YHBr3 in P2/c; r²SCAN+rVV10; volume 32.3 Å³/atom
LaHg₃ in P6₃/mmc; r2SCAN; principal EFG component V_zz at the La site 2.44 ×10²¹ V/m²; La-site field-gradient asymmetry parameter 0.00; magnitude of C_Q(La) 12.2 MHz; position of the highest-frequency peak in the lanthanum NQR spectrum 2.60 MHz